Ba3ZrO5 (space group P-4n2); DFT-r2SCAN; calculated E_gap 3.93 eV
Ba2Ge2Bi (space group Pmn2_1); DFT-r2SCAN; volume 37.6 Å³/atom